Compound  Method  Remark  Result
antimony-tellurium-selenium glass (19 at.% Sb, 40.5 at.% Te and 40.5 at.% Se)  HSE06  a learned potential made the glass  calculated band gap excluding tail states 1.199 eV
iron-tungsten-boron glass (74 at.% Fe, 11 at.% W and 15 at.% B)  r²SCAN  a learned potential made the glass  harmonic vibrational heat capacity per unit mass at 500 K 0.372 J/(g K); harmonic vibrational heat capacity per unit mass at 600 K 0.377 J/(g K)